First-principles data

Crystal, Space group, Case, Functional, Surface formation energy [J/m²]
HfGe, Fm-3m, "(001) surface plane, thickness t = 10.7 Å", PET-MAD-S 1.6 (machine-learned potential), 1.00